Computed values

Crystal & Space group & System & Theory & Remark & Average electron effective mass [mₑ] & measured \\
\hline
SrSn$_{2}$Te$_{3}$ & P$\bar{3}$m1 & - & OFR2 & - & 0.19 & - \\
MgCu$_{2}$SiSSe$_{3}$ & P1 & ordered P1 structure with 50% unlike-atom pairs & r²SCAN & - & 0.18 & - \\
t-Se & - & +4.5% [11$\bar{2}$0]/[0001] shear strain & PBEsol & - & 0.29 & - \\
K2CdSnI6 & R3 & -2% biaxial strain in the (0001) plane & HSE06 & - & 0.34 & - \\
Li10SnP2S12 & P42mc & - & HSE06 & - & 0.44 & - \\
Al4InGaP4As2 & Cm & +4.5% uniaxial strain along [001] & HLE17 & - & 0.15 & - \\
rutile SnO$_{2}$ & P4$_{2}$/mnm & (100) plane strained biaxially by +3%, remaining dimensions unchanged & AM05 & doubtful: the gap is so narrow that the bands may be inverted & 0.14 & unstrained SnO2 (P42/mnm): electron mass = 0.3 m_e (density-of-states) \\
ZnO & P3m1 & - & LDA & - & 0.13 & ZnO (phase not stated): electron mass = 0.24 m_e (single crystal, bare mass, above LO phonon frequency, Faraday effect) \\
MgZnSnO4 & Cm & - & AM05 & - & 0.28 & - \\
CH$_{7}$P$_{7}$S$_{4}$ & Pc & - & EV93 & - & 2.44 & - \\
RbLiTeBr$_{4}$Cl$_{2}$ & C2 & in the CsLiTeBr$_{4}$Cl$_{2}$ lattice & PBEsol & - & 1.80 & - \\
ordered Cs$_{0.75}$Na$_{0.25}$S & Immm & - & PBEsol & - & 0.51 & - \\